Sn2Si2CGe3 [Amm2, orthorhombic] was studied in DFT (PBEsol), where its incompressibility equals 74 GPa.

Within DFT (PBEsol), InGaAl2Sb3As [Cm] is found to have an incompressibility of 54 GPa.

YPt2Zn [P4/mmm, tetragonal] was studied in PET-OMat-S (machine-learned potential), where its incompressibility equals 124 GPa.

Within DFT (PBEsol), Na2YAsO4 [P2/m, monoclinic] is found to have an incompressibility of 93 GPa.

Within PET-MAD-S 1.6 (machine-learned potential), Hg2Cd4SeTe5 [P3m1, trigonal] is found to have an incompressibility of 40 GPa.

Within DFT (PBEsol), Sc6TaNbO2 [Fm-3m] is found to have an incompressibility of 115 GPa.

C2GeSi7 [Imm2, orthorhombic] was studied in PET-OMat-S (machine-learned potential), where its incompressibility equals 110 GPa.

Within PET-OMAD-S (machine-learned potential), La3Y [Pm-3m] is found to have an incompressibility of 28 GPa.

Y2Cu2Sn2Se5S [P1, triclinic] was studied in DFT (r2SCAN), where its incompressibility equals 38 GPa.

Within DFT (PBEsol), CaCu2O3 [Cmmm, orthorhombic] is found to have an incompressibility of 118 GPa.

NaBaTeF [P4/nmm, tetragonal] was studied in DFT (PBEsol), where its incompressibility equals 35 GPa.

Ba2CaTaS6 [C2/m, monoclinic] was studied in DFT (PBEsol), where its incompressibility equals 55 GPa.